Task: estimate the r2SCAN meta-GGA result for CeGeOSe2 [P21/m].
Answer: mean Bader basin volume (Ce) 17.5 Å³, mean Bader basin volume (Ge) 17.2 Å³, mean Bader basin volume (O) 11.6 Å³ and mean Bader basin volume (Se) 28.3 Å³

Task: estimate the r2SCAN+rVV10 result for orthorhombic PuCl₄ [Cmmm, no. 65].
Answer: mean Bader basin volume (Pu) 18.4 Å³ and mean Bader basin volume (Cl) 31.0 Å³

Task: estimate the r2SCAN+rVV10 result for Ba3WP4 [Pbca].
Answer: mean Bader basin volume (Ba) 29.7 Å³, mean Bader basin volume (W) 17.8 Å³ and mean Bader basin volume (P) 37.0 Å³

Q: What does r2SCAN meta-GGA give for tetragonal La₂NiPd₄Sb₃ [P4̄m2, no. 115]?
A: The mean Bader basin volume (La) is 22.9 Å³, the mean Bader basin volume (Ni) is 15.7 Å³, the mean Bader basin volume (Pd) is 20.9 Å³ and the mean Bader basin volume (Sb) is 23.7 Å³.

Q: What does r2SCAN meta-GGA give for cubic NdRh₃C [Pm3̄m, no. 221]?
A: The mean Bader basin volume (Nd) is 16.4 Å³, the mean Bader basin volume (Rh) is 16.6 Å³ and the mean Bader basin volume (C) is 8.1 Å³.

Task: estimate the r2SCAN meta-GGA result for half-Heusler ZrCoBi.
Answer: mean Bader basin volume (Zr) 15.4 Å³, mean Bader basin volume (Co) 16.4 Å³ and mean Bader basin volume (Bi) 27.3 Å³

Q: What does r2SCAN meta-GGA give for YAu4In [P4/mmm]?
A: The mean Bader basin volume (Y) is 14.0 Å³, the mean Bader basin volume (Au) is 22.6 Å³ and the mean Bader basin volume (In) is 16.8 Å³.

Q: What does r2SCAN meta-GGA give for Sc2MnAl3 [R-3m]?
A: The mean Bader basin volume (Sc) is 12.6 Å³, the mean Bader basin volume (Mn) is 21.1 Å³ and the mean Bader basin volume (Al) is 20.0 Å³.

Q: What does r2SCAN meta-GGA give for tetragonal Fe₃VSe₄ [P4̄, no. 81]?
A: The mean Bader basin volume (Fe) is 14.1 Å³, the mean Bader basin volume (V) is 11.1 Å³ and the mean Bader basin volume (Se) is 30.3 Å³.

Q: What does r2SCAN meta-GGA give for orthorhombic Sr₃Cu₂Zn₉ [Immm, no. 71]?
A: The mean Bader basin volume (Sr) is 20.3 Å³, the mean Bader basin volume (Cu) is 18.4 Å³ and the mean Bader basin volume (Zn) is 20.5 Å³.

Task: estimate the r2SCAN meta-GGA result for monoclinic Sc₄Ni₂AlGe₄ [C2/m, no. 12].
Answer: mean Bader basin volume (Sc) 11.4 Å³, mean Bader basin volume (Ni) 14.5 Å³, mean Bader basin volume (Al) 16.8 Å³ and mean Bader basin volume (Ge) 23.1 Å³

Q: What does r2SCAN meta-GGA give for tetragonal Mg₃Ag₂In [P4/mmm, no. 123]?
A: The mean Bader basin volume (Mg) is 6.7 Å³, the mean Bader basin volume (Ag) is 30.9 Å³ and the mean Bader basin volume (In) is 35.2 Å³.

Q: What does r2SCAN+rVV10 give for monoclinic Sb₂As [C2/m, no. 12]?
A: The mean Bader basin volume (Sb) is 27.4 Å³ and the mean Bader basin volume (As) is 24.5 Å³.

Task: estimate the r2SCAN meta-GGA result for rhombohedral Sr₂Pd₃Ag [R3̄m, no. 166].
Answer: mean Bader basin volume (Sr) 18.4 Å³, mean Bader basin volume (Pd) 22.7 Å³ and mean Bader basin volume (Ag) 21.1 Å³

Task: estimate the r2SCAN+rVV10 result for rhombohedral Ba₈Rh₃Se [R3̄m, no. 166].
Answer: mean Bader basin volume (Ba) 43.1 Å³, mean Bader basin volume (Rh) 42.1 Å³ and mean Bader basin volume (Se) 41.5 Å³

Task: estimate the r2SCAN meta-GGA result for orthorhombic YGa₂ [Imma, no. 74].
Answer: mean Bader basin volume (Y) 16.7 Å³ and mean Bader basin volume (Ga) 21.8 Å³